Computed values

crystal & symmetry & case & theory & result & experiment \\
\hline
tetragonal PdS & - & - & DFT (r2SCAN) & calculated energy gap 0.17 eV & band gap 1.6 eV (approximate, n-type) \\
grattarolaite (Fe3O7P) & - & - & r2SCAN+U & density ρ 4.03 g/cm3; energy above the convex hull of competing phases 6 meV/atom & density 4.06 g/cm³ (single crystal, 298 K, X-ray diffraction) \\
BaPd2Sn & Pmmn & - & r2SCAN+rVV10 & formation energy from the elements -0.75 eV/atom & - \\
Ca3P14Si8 & P2_1/c & (100) surface & DFT (r2SCAN) & surface energy 0.65 J m-2 & - \\
Y3Pd & Pnma & (110) surface & DFT (r2SCAN) & WF 3.35 eV & - \\
AsCa2 & I4/mmm & - & DFT (r2SCAN) & bulk elastic modulus 41 GPa & - \\
Sc2Au2Sn & P4/mbm & (310) surface & DFT (r2SCAN) & surface energy 1.18 J m-2 & - \\
arsenopyrite-type RuSbTe & - & - & DFT (r2SCAN) & density ρ 8.70 g/cm3; energy above the convex hull of competing phases 16 meV/atom; cohesive energy 4.06 eV/atom & density 8.87 g/cm³ (arsenopyrite type, 298 K, X-ray density) \\